We ran r²SCAN on tetragonal hafnium zirconium carbide (HfZrC₂) (space group I4₁/amd, No. 141) and found that its computed band gap is 0.00 eV.
When TaVWC2 (space group R3m) is calculated with GGA-PBEsol, the computed band gap is 0.00 eV.